Simulation summary

The Ca_Ga–Al_Ga center in wurtzite GaN (+1 charge state, S = 1, near-C1 symmetry) was studied in r2SCAN on HSE06 geometries, where its net spin on all the Al atoms equals 0.00 electrons, its net spin on all the Ca atoms equals 0.07 electrons, its net spin on all the Ga atoms equals -0.06 electrons and its net spin on all the N atoms equals 1.99 electrons.
The etch reaction YF3(s) + CO(g) → YF3(CO)(g) of bulk YF3 (space group Pnma) was studied in rev-vdW-DF2//r2SCAN+rVV10 (remark: only r2SCAN+rVV10 has a lab check's verdict), where its overall reaction energy per atom removed equals 3.60 eV.